DFT-HSE06 predicts that the silver magnesium aluminum selenide Ag9MgAl7Se16 in P-43n has a calculated band gap of 1.70 eV.